gaseous AlCl2, name: aluminium dichloride
functional: binary-encounter-Bethe (BEB) theory on Hartree-Fock orbitals with an ωB97M-V threshold
remark: not checked against measurements
Maxwellian electron-impact ionization rate coefficient at T_e = 2 eV: 3e-16 m³/s
Maxwellian electron-impact ionization rate coefficient at T_e = 3 eV: 2.3e-15 m³/s
Maxwellian electron-impact ionization rate coefficient at T_e = 5 eV: 1.4e-14 m³/s
Maxwellian electron-impact ionization rate coefficient at T_e = 10 eV: 7e-14 m³/s